First-principles data

compound, symmetry, case, functional, remark, result
amorphous InGaZnO4 (cooled at 270 K/ps), -, "O atom (bonded to 1 In, 1 Ga and 2 Zn at 1.84 to 2.20 Å), defect-free, quenched sample 2", r²SCAN, such values missed their lab check; a learned potential made the glass, ¹⁷O quadrupolar coupling constant C_Q -3.02 MHz; asymmetry parameter η of the electric field gradient tensor 0.69
gas-phase reaction AlCl2(OMe) → AlCl2 + OMe, -, -, a collision-limit estimate on r2SCAN-D4//PBE0-D3(BJ), not checked against measurements, log10 of the upper limit to the high-pressure-limit rate constant (s⁻¹) at 200 °C -30.0; log10 of the upper limit to the high-pressure-limit rate constant (s⁻¹) at 300 °C -21.6; log10 of the upper limit to the high-pressure-limit rate constant (s⁻¹) at 400 °C -15.6
gallium nitride (GaN), -, "gallium-on-nitrogen antisite, spin magnetic moments of 2 and 1 μB in charge states 0 and -1, respectively", DD-r2SCAN, "such barriers missed their lab check, and real ones can be far lower", "Marcus electron-capture barrier, q = 0 0.03 eV; Eb (Marcus), hole capture, q = -1 2.50 eV"
outward diffusion of F at the Al/Sc-terminated Al3Sc(111) surface, -, "1.1 F atoms/nm², from its most stable site up to 2.15 Å deep to that on the surface", BEEF-vdW + harmonic transition-state theory on rescaled rev-vdW-DF2 geometries and vibrations, not checked against measurements, log₁₀ rate constant (s⁻¹) at 200 °C 11.6; log₁₀ rate constant (s⁻¹) at 300 °C 11.8; log₁₀ rate constant (s⁻¹) at 400 °C 11.9
gallium phosphide (GaP), -, "copper-on-gallium substitution, q = -2, defect density 1×10²⁰ cm⁻³, without phonon-carrier scattering", PBEsol (partly with r2SCAN force constants) + T-matrix and Boltzmann transport, the same calculation in r2SCAN missed its lab check on dopants that give free carriers; the defect's scattering is probably a little low; the change in the bonds probably reaches beyond the atoms calculated, κL reduction at 300 K 20 %; extra thermal resistivity at T = 300 K 2.6 m K/kW
CHCHCHCHCCHC adsorbed on Ru(10-11), -, -, rev-vdW-DF2, -, "d(C_ads–Ru_surf), shortest 2.00 Å; longest C-C bond length in the adsorbate 1.47 Å"
180° ferroelectric domain wall lying in the (21-30) plane of wurtzite Al0.954B0.046N, -, "IDB* domain wall, kink-to-kink distance 2½ cells, step carried by the kinks already present, one random site decoration over 216 sites", r2SCAN+rVV10, not checked against measurements, areal energy density of the domain wall 260 mJ/m²
MoF6* on rutile TiO2(110) chlorinated with 2.6 on-top and 2.6 bridging Cl per nm², -, 0.87 intact molecules per nm², r2SCAN+rVV10, not checked against measurements; depends on the slab's thickness, "adsorption energy, negative when adsorption is favourable -0.86 eV"
perovskite SrTiO3 with 1 Ce for Ti in 4 formula units, -, "stress-free, space group P1, pseudocubic axes a ≤ b ≤ c", LDA, not checked against measurements; omits the quantum motion that keeps real SrTiO3 non-polar; includes local shifts around the defects, average polar displacement of Ti along a 0.074 Å; average polar displacement of Ti along b 0.067 Å; mean polar off-centring of titanium along the c axis 0.148 Å
dissociation of adsorbed BH3 into adsorbed BH2 and H on F-precovered Ir(111) (7.8 F atoms per nm²), -, simulation cell of 1.03 nm² in the surface plane, harmonic transition-state theory on r2SCAN+rVV10//rev-vdW-DF2, the same calculation in rev-vdW-DF2 missed its lab check on clean surfaces' barriers; no saddle was found on the path, log10 of the forward rate constant in s⁻¹ at 200 °C 10.9; log10 of the forward rate constant in s⁻¹ at 300 °C 11.5; log10 of the forward rate constant in s⁻¹ at 400 °C 11.9; log10 of the backward rate constant in site⁻¹ s⁻¹ at 300 °C and unit coverages 12.5
"non-polar orthorhombic (Pbcn) HfO2 with Al on 6.25% of the cation sites and compensating vacancies on 1.56% of the O sites, with the dopants filling adjacent cation planes in turn, normal to the polar phase's c axis", -, "stress-free, Hf30Al2O63 cell", r²SCAN, not checked against measurements, ΔE vs. Pca2_1 13.8 meV per formula unit
clean W(110) surface, -, "C atom (in C4H4; bonded to H and C, and to 2 W of the surface) of reacted thiophene (split into C4H4 (on W) and S (on W)), adsorbate coverage of 0.88 per nm²", PBEsol ΔSCF on r2SCAN+rVV10 geometries, "its lab check passed, but had no case like this; other products may be lower", "C 1s binding energy (referenced to the Fermi level, calibrated to one measured line) 283.07 eV"
amorphous oxide with a metal composition of In:Ga:Zn = 2:1:1, -, "Ga atom (bonded to 4 O at 1.83 to 1.89 Å) (the 3rd highest in coupling of 3 such), quenched sample no. 6, free of defects", r²SCAN, such values missed their lab check; a learned potential made the glass, ⁷¹Ga quadrupolar coupling constant C_Q 9.8 MHz; asymmetry parameter η of the electric field gradient tensor 0.52
amorphous HfO2 surface with an OH density of 6.7 nm⁻², -, "reaction Ru(tmm)(CO)3 → Ru(tmm)(CO)2* + CO (Ru(tmm)(CO)3 = tricarbonyl(trimethylenemethane)ruthenium) at a full inhibitor layer of trimethoxy(propyl)silane (bound by Si(nPr)(OMe)3 + H* → SiC5H13O2* + CH4O; 2.5 per nm²), cell footprint 1.19 nm², gas pressure set to 10 Pa", transition-state theory on r2SCAN+rVV10, "not checked against measurements; from a constrained structure, not a true saddle; one patch of a glass that a learned potential made; the final products' energy is unknown; with estimated vibrations", "log10 of the site-normalised net rate (s⁻¹) at 150 °C, parallel reactions not considered -55.4; log10 of the site-normalised net rate (s⁻¹) at 250 °C, parallel reactions not considered -44.9; log10 of the site-normalised net rate (s⁻¹) at 350 °C, parallel reactions not considered -37.8"
wurtzite GaN with 8.33% Be and 8.33% Ge on the cation sublattice, -, "zero stress, one Ga40Be4Ge4N48 special quasirandom structure (SQS)", r2SCAN+rVV10, -, "volume per cation 21.95 Å³; c/a lattice parameter ratio 1.629; average internal cell parameter u, in units of c 0.3771"
ring-C6 adsorbed on Si-terminated IrSi(011) (axes b < a < c), -, ring-C6: a ring of bare carbon atoms, RPBE//rev-vdW-DF2, the same calculation in rev-vdW-DF2 missed its lab check, ΔEf [CH4(g)/H2(g) reference] 13.90 eV
atomic N adsorbed on α-quartz SiO2(0001) with 9.7 geminal silanols per nm², -, "coverage 0.70 per nm², reacted: NOH (with OH from the surface, on Si)", ωB97M-V//r2SCAN+rVV10, the same calculation in r2SCAN+rVV10 missed its lab check; other products may be lower, reactive adsorption energy from the gas (negative if exothermic) -0.80 eV
silicon carbide (SiC), F-43m, "Ge substituting for Si at the (111) coherent twin boundary, rotational twin, charge state 0", r²SCAN, not checked against measurements, "segregation energy at the site closest to the fault plane (negative = bound) -0.018 eV; change in fault energy per 1% of sites, estimated for a dilute random solid solution 0.2 mJ/m²"
gas-phase protolysis Ru(EtCp)2 + HI → Ru(EtCp)I + EtCpH, -, EtCpH: 1-ethylcyclopentadiene, ωB97M-V//ωB97X-D3(BJ), this method missed its lab check on activation energies; the saddle lies below the separated products, "enthalpy of activation at 298 K (singlet pathway, from separated reactants) 107.4 kJ/mol"
Ge–O bond cleavage in GeF3-OGe(OH)3 (a cluster model of GeO2) by HF together with H3O⁺ in aqueous solution, -, "explicit solvation by 3 extra waters, 1 molar etchant in preassociated form, associative channel", LC-ωPBE-D3(BJ)/SMD//B3LYP-D4, this method missed its lab check; the change with temperature is unreliable, log10 of the per-bond transition state theory rate in s⁻¹ at 80 °C with 1 M preformed etchant complex 6.1
a-InZnO (In:Zn = 1:1), -, "O atom (of a hydroxyl; neighbours Zn at 2.04 Å (which has 4 O), Zn at 2.05 Å (4 O), In at 2.24 Å (6 O); H at 0.970 Å; 0.97 Å from the defect) at interstitial H (charge +1; as a hydroxyl; nearest metals Zn at 2.5 Å, Zn at 2.5 Å, In at 2.8 Å, In at 2.9 Å and In at 3.1 Å), spectrum broadened by 1 eV, photon energies calibrated using the experimental ZnO peak", r2SCAN with half a core hole, such values missed their lab check; a learned potential made the glass, "E_onset (O K-edge, σ = 0.25 Mb) 533.95 eV; E_centroid (O K-edge XAS, 528–548 eV) 540.06 eV; energy of the 1st of 2 peaks in the oxygen K-edge X-ray absorption spectrum 538.2 eV; energy of the 2nd of 2 maxima in the oxygen K-edge X-ray absorption spectrum 544.6 eV"
La2Zn3Ge6, Cmcm, r2SCAN-optimized geometry with lattice parameters c < a < b, LAK, -, "ρλ along the a axis at constant λ 37.7 ×10⁻¹⁶ Ω m²; ρ₀λ product along b (constant mean free path approximation) 97.8 ×10⁻¹⁶ Ω m²; resistivity–mean free path product for transport along c, constant-λ approximation 38.9 ×10⁻¹⁶ Ω m²; product of bulk resistivity and electron mean free path ρ0λ (constant λ, conductivity averaged over directions) 48.0 ×10⁻¹⁶ Ω m²"
beta-silicon nitride, -, "boron-on-silicon substitution next to an interstitial hydrogen atom, M_tot = 1 μ_B at q = -1, M_tot = 0 μ_B at q = -2, metastable state at q = -1", r²SCAN, it has rearranged away from the named sites; one charge is never the lowest (negative U); the pair isn't bound at some charges; such energies were too low in their lab check, vertical emission energy for radiative electron capture at charge state -1 2.52 eV; vertical photoionisation energy for electron release from charge state -2 4.06 eV; vertical emission energy for radiative hole capture at charge state -2 0.93 eV; vertical absorption energy for exciting a valence band electron to the defect at charge -1 2.47 eV
interstitial-type O defect near the boundary of non-crystalline Al2O3 on non-crystalline InGa3Zn2O8, -, "0.9 Å into the amorphous InGa3Zn2O8 from interface 2, bonded to 1 Al + 1 In + 1 O at charge +2, bonded to 1 Ga + 1 In + 1 Zn at charge -2", HSE, one site in one model; a metastable level; the glass itself may hold the carrier; this method missed its lab check, (+1/0) charge transition level above the a-InGa3Zn2O8 VBM 0.62 eV; (+1/0) charge transition level below the CBM of amorphous InGa3Zn2O8 2.24 eV; (+1/0) charge transition level above the a-Al2O3 VBM 0.24 eV; (+1/0) charge transition level below the CBM of amorphous Al2O3 5.20 eV